First-principles data

- (0 1 0) Rb2HOBr surface [P2_1/m, #11], 6.6 Å film: r2SCAN calculated min. direct gap 3.558 eV